Relaxed structures from a DFT study of SiH3(NMe2) adsorbed on AlN(10-10), with one F on each top Al and one H on each top N

They can include metastable forms and reference structures, such as a clean host or a free molecule. Learned potentials proposed many of the starting structures, and made any amorphous part.

A slab (Al48C2F12H21N49Si), relaxed in r2SCAN+rVV10 with the first 60 atoms held:
133
Lattice="10.556 0 0 -4.6852 8.7729 0 0 0 33" pbc="T T F"
F 1.662 0.183 5
F 4.399 1.645 5
F 7.137 3.107 5
F -0.681 4.57 5
F 2.057 6.031 5
F 4.794 7.494 5
H 8.136 1.237 5.637
H 0.318 2.699 5.636
H 3.056 4.161 5.636
H 5.794 5.623 5.637
H -2.025 7.085 5.637
H 0.713 8.548 5.637
Al 1.38 0.71 6.552
N 8.307 0.917 6.597
Al 4.118 2.172 6.552
N 0.489 2.379 6.597
Al 6.856 3.635 6.552
N 3.227 3.841 6.597
Al -0.963 5.097 6.552
N 5.964 5.304 6.597
Al 1.775 6.559 6.552
N -1.854 6.766 6.597
Al 4.513 8.021 6.552
N 0.884 8.228 6.597
Al 6.636 0.751 7.45
Al -1.182 2.213 7.45
Al 1.556 3.675 7.45
Al 4.294 5.137 7.45
Al -3.524 6.599 7.45
Al -0.787 8.061 7.45
N 3.015 0.944 7.467
N 5.753 2.406 7.467
N -2.066 3.868 7.467
N 0.672 5.33 7.467
N 3.41 6.792 7.467
N -4.408 8.254 7.467
N 6.924 0.213 9.236
N -0.894 1.675 9.236
N 1.843 3.137 9.236
N 4.581 4.599 9.236
N -3.237 6.062 9.236
N -0.499 7.524 9.236
Al 0 0 9.25
Al 2.738 1.462 9.25
Al 5.476 2.924 9.25
Al -2.342 4.386 9.25
Al 0.395 5.848 9.25
Al 3.133 7.311 9.25
Al 5.278 0.001 10.14
Al 8.015 1.463 10.14
Al 0.197 2.925 10.14
Al 2.935 4.387 10.14
Al 5.673 5.849 10.14
Al -2.146 7.311 10.14
N 1.646 0.213 10.15
N 4.383 1.675 10.15
N 7.121 3.137 10.151
N -0.697 4.6 10.151
N 2.041 6.062 10.15
N 4.779 7.524 10.15
Al 1.369 0.732 11.944
N 8.292 0.942 11.928
Al 4.104 2.192 11.944
N 0.475 2.406 11.929
Al 6.842 3.655 11.938
N 3.214 3.867 11.928
Al -0.974 5.118 11.939
N 5.949 5.331 11.929
Al 1.766 6.582 11.938
N -1.869 6.793 11.929
Al 4.504 8.043 11.943
N 0.87 8.256 11.929
Al 6.648 0.731 12.829
Al 9.384 2.189 12.826
N 5.752 2.405 12.845
Al 1.57 3.653 12.826
N 8.488 3.865 12.836
Al 4.304 5.117 12.829
N 0.676 5.33 12.836
Al 7.039 6.583 12.826
N 3.411 6.792 12.845
Al -0.777 8.046 12.826
N 3.011 0.945 12.853
N -4.407 8.258 12.854
N 6.927 0.213 14.613
N -0.891 1.668 14.609
Al 5.464 2.942 14.63
N 1.847 3.131 14.609
Al 8.196 4.409 14.615
N 4.579 4.596 14.613
Al 0.386 5.876 14.615
N 7.311 6.062 14.606
Al 3.125 7.33 14.63
N -0.496 7.53 14.605
Al 0.003 0.018 14.651
Al 2.722 1.47 14.651
N -0.688 4.583 15.438
N 1.663 0.181 15.531
Al 8.032 1.442 15.527
N 4.4 1.648 15.489
Al 0.199 2.923 15.49
N 7.138 3.11 15.479
Al 2.943 4.362 15.527
Al 5.681 5.827 15.524
N 2.053 6.032 15.479
Al -2.131 7.285 15.515
N 4.792 7.494 15.489
Al 0.606 8.754 15.524
H 6.972 3.434 16.438
H -0.848 4.882 16.406
H 1.877 6.351 16.438
H 1.522 0.446 16.533
H 4.229 1.964 16.45
H 4.624 7.812 16.45
F -1.797 6.66 17.027
F 8.307 0.908 17.08
F 0.408 2.531 17.083
F 3.234 3.837 17.08
F 5.971 5.295 17.076
F 0.886 8.218 17.076
H -3.456 7.127 18.504
H -1.272 8.278 18.523
N 1.53 0.426 18.807
H 3.471 1.241 18.894
H 5.63 8.061 18.856
C 2.962 0.299 19.116
C -3.866 7.946 19.096
H -0.626 1.853 19.41
H 1.552 3.012 19.415
Si 0.82 1.761 19.701
H 3.143 0.063 20.177
H -3.792 7.655 20.156
H 0.977 1.46 21.158

A slab (Al48C2F12H21N49Si), relaxed in r2SCAN+rVV10 with the first 60 atoms held:
133
Lattice="10.556 0 0 -4.6852 8.7729 0 0 0 33" pbc="T T F"
F 1.662 0.183 5
F 4.399 1.645 5
F 7.137 3.107 5
F -0.681 4.57 5
F 2.057 6.031 5
F 4.794 7.494 5
H 8.136 1.237 5.637
H 0.318 2.699 5.636
H 3.056 4.161 5.636
H 5.794 5.623 5.637
H -2.025 7.085 5.637
H 0.713 8.548 5.637
Al 1.38 0.71 6.552
N 8.307 0.917 6.597
Al 4.118 2.172 6.552
N 0.489 2.379 6.597
Al 6.856 3.635 6.552
N 3.227 3.841 6.597
Al -0.963 5.097 6.552
N 5.964 5.304 6.597
Al 1.775 6.559 6.552
N -1.854 6.766 6.597
Al 4.513 8.021 6.552
N 0.884 8.228 6.597
Al 6.636 0.751 7.45
Al -1.182 2.213 7.45
Al 1.556 3.675 7.45
Al 4.294 5.137 7.45
Al -3.524 6.599 7.45
Al -0.787 8.061 7.45
N 3.015 0.944 7.467
N 5.753 2.406 7.467
N -2.066 3.868 7.467
N 0.672 5.33 7.467
N 3.41 6.792 7.467
N -4.408 8.254 7.467
N 6.924 0.213 9.236
N -0.894 1.675 9.236
N 1.843 3.137 9.236
N 4.581 4.599 9.236
N -3.237 6.062 9.236
N -0.499 7.524 9.236
Al 0 0 9.25
Al 2.738 1.462 9.25
Al 5.476 2.924 9.25
Al -2.342 4.386 9.25
Al 0.395 5.848 9.25
Al 3.133 7.311 9.25
Al 5.278 0.001 10.14
Al 8.015 1.463 10.14
Al 0.197 2.925 10.14
Al 2.935 4.387 10.14
Al 5.673 5.849 10.14
Al -2.146 7.311 10.14
N 1.646 0.213 10.15
N 4.383 1.675 10.15
N 7.121 3.137 10.151
N -0.697 4.6 10.151
N 2.041 6.062 10.15
N 4.779 7.524 10.15
Al 1.369 0.732 11.94
N 8.292 0.944 11.929
Al 4.106 2.194 11.94
N 0.474 2.406 11.929
Al 6.844 3.656 11.941
N 3.212 3.868 11.929
Al -0.974 5.119 11.941
N 5.95 5.33 11.93
Al 1.764 6.581 11.939
N -1.869 6.793 11.93
Al 4.502 8.043 11.939
N 0.87 8.255 11.929
Al 6.647 0.732 12.829
N 3.015 0.944 12.843
Al -1.172 2.194 12.829
N 5.751 2.406 12.844
Al 1.566 3.656 12.828
N -2.066 3.869 12.842
Al 4.304 5.118 12.83
N 0.672 5.332 12.842
Al -3.514 6.578 12.831
N 3.41 6.793 12.842
Al -0.776 8.042 12.828
N -4.408 8.254 12.842
Al -0.011 0.02 14.626
N 6.923 0.213 14.612
Al 2.726 1.483 14.626
N 9.661 1.674 14.611
Al 5.464 2.945 14.629
N 1.843 3.137 14.611
Al -2.352 4.403 14.629
N 4.58 4.599 14.614
Al 0.386 5.87 14.628
N -3.236 6.059 14.616
Al 3.124 7.333 14.626
N -0.498 7.524 14.612
N 1.659 0.187 15.476
Al 8.027 1.443 15.529
N 4.395 1.649 15.481
Al 0.206 2.904 15.523
N 7.133 3.108 15.475
Al 2.944 4.368 15.525
N -0.678 4.574 15.473
Al 5.683 5.828 15.529
N 2.057 6.038 15.477
Al -2.135 7.293 15.522
N 4.794 7.498 15.478
Al 0.603 8.755 15.525
H 1.488 0.505 16.437
H 4.226 1.968 16.442
H 6.999 3.427 16.443
H -0.861 4.858 16.442
H 1.882 6.353 16.439
H 4.621 7.818 16.438
F 8.307 0.896 17.076
F 0.493 2.363 17.073
F 3.21 3.84 17.083
F 5.94 5.316 17.09
F -1.861 6.802 17.089
F 0.875 8.24 17.085
H 8.467 3.869 17.881
H 1.212 5.436 18.263
H -0.161 6.426 18.814
C 0.559 5.669 19.123
H 1.5 3.152 19.225
Si -1.76 4.197 19.316
N -0.103 4.479 19.61
H -2.549 5.409 19.632
H 1.206 6.104 19.895
C 0.822 3.444 20.035
H 8.374 3.024 20.114
H 0.278 2.557 20.361
H 1.429 3.802 20.876

A slab (Al48C2F12H21N49Si), relaxed in r2SCAN+rVV10 with the first 60 atoms held:
133
Lattice="10.556 0 0 -4.6852 8.7729 0 0 0 33" pbc="T T F"
F 1.662 0.183 5
F 4.399 1.645 5
F 7.137 3.107 5
F -0.681 4.57 5
F 2.057 6.031 5
F 4.794 7.494 5
H 8.136 1.237 5.637
H 0.318 2.699 5.636
H 3.056 4.161 5.636
H 5.794 5.623 5.637
H -2.025 7.085 5.637
H 0.713 8.548 5.637
Al 1.38 0.71 6.552
N 8.307 0.917 6.597
Al 4.118 2.172 6.552
N 0.489 2.379 6.597
Al 6.856 3.635 6.552
N 3.227 3.841 6.597
Al -0.963 5.097 6.552
N 5.964 5.304 6.597
Al 1.775 6.559 6.552
N -1.854 6.766 6.597
Al 4.513 8.021 6.552
N 0.884 8.228 6.597
Al 6.636 0.751 7.45
Al -1.182 2.213 7.45
Al 1.556 3.675 7.45
Al 4.294 5.137 7.45
Al -3.524 6.599 7.45
Al -0.787 8.061 7.45
N 3.015 0.944 7.467
N 5.753 2.406 7.467
N -2.066 3.868 7.467
N 0.672 5.33 7.467
N 3.41 6.792 7.467
N -4.408 8.254 7.467
N 6.924 0.213 9.236
N -0.894 1.675 9.236
N 1.843 3.137 9.236
N 4.581 4.599 9.236
N -3.237 6.062 9.236
N -0.499 7.524 9.236
Al 0 0 9.25
Al 2.738 1.462 9.25
Al 5.476 2.924 9.25
Al -2.342 4.386 9.25
Al 0.395 5.848 9.25
Al 3.133 7.311 9.25
Al 5.278 0.001 10.14
Al 8.015 1.463 10.14
Al 0.197 2.925 10.14
Al 2.935 4.387 10.14
Al 5.673 5.849 10.14
Al -2.146 7.311 10.14
N 1.646 0.213 10.15
N 4.383 1.675 10.15
N 7.121 3.137 10.151
N -0.697 4.6 10.151
N 2.041 6.062 10.15
N 4.779 7.524 10.15
Al 1.369 0.732 11.943
N 8.292 0.942 11.929
Al 4.105 2.193 11.943
N 0.475 2.405 11.929
Al 6.842 3.655 11.939
N 3.214 3.868 11.929
Al -0.974 5.117 11.939
N 5.949 5.33 11.928
Al 1.765 6.582 11.938
N -1.868 6.792 11.929
Al 4.504 8.043 11.943
N 0.871 8.256 11.928
Al 6.647 0.731 12.83
Al 9.385 2.189 12.828
N 5.751 2.406 12.846
Al 1.569 3.653 12.828
N 8.489 3.864 12.836
Al 4.304 5.118 12.829
N 0.676 5.329 12.836
Al 7.039 6.582 12.825
N 3.41 6.793 12.845
Al -0.776 8.046 12.825
N 3.012 0.945 12.852
N -4.408 8.258 12.852
Al 0 0.017 14.647
N 6.925 0.214 14.614
Al 2.724 1.471 14.647
N -0.891 1.669 14.613
Al 5.463 2.945 14.631
N 1.847 3.131 14.613
Al 8.198 4.408 14.616
N 4.579 4.599 14.614
Al 0.386 5.873 14.616
N 7.311 6.059 14.603
Al 3.123 7.332 14.631
N -0.493 7.529 14.603
N -0.684 4.576 15.442
N 1.667 0.172 15.513
Al 8.028 1.445 15.525
N 4.399 1.651 15.488
Al 0.201 2.917 15.503
N 7.136 3.113 15.479
Al 2.943 4.367 15.525
Al 5.683 5.83 15.525
N 2.052 6.036 15.479
Al -2.127 7.278 15.512
N 4.791 7.497 15.488
Al 0.603 8.755 15.525
H 6.972 3.435 16.44
H -0.852 4.891 16.404
H 1.876 6.351 16.44
H 1.55 0.387 16.521
H 4.229 1.963 16.451
H 4.625 7.812 16.451
F -1.778 6.629 17.007
F 8.295 0.927 17.085
F 0.422 2.505 17.095
F 3.225 3.857 17.085
F 5.965 5.317 17.083
F 0.871 8.237 17.084
H 2.079 2.06 18.541
H -0.13 0.901 18.564
N -2.926 8.763 18.845
H 3.54 1.114 18.893
H 5.694 7.944 18.958
C 2.48 1.239 19.134
C 0.33 0.118 19.165
H -2.943 6.166 19.372
H -0.768 7.324 19.382
Si -2.21 7.408 19.698
H 0.159 0.364 20.225
H 2.411 1.527 20.194
H -2.348 7.655 21.166
